Compound	Symmetry	Case	Method	Remark	net spin magnetic moment per cell [μB]	Largest on-site spin moment [μB]
InGa4AlAs6	P3m1	point defect Al_As^{0} (site 3 of 6), supercell of 36 atoms	DFT-LDA	-	0.000	0.000
TlAlPAs	R3m	point defect Cd_Tl (next to 1 As and 3 P), 1 of 8 replaced	optB88-vdW	doubtful	0.001	0.000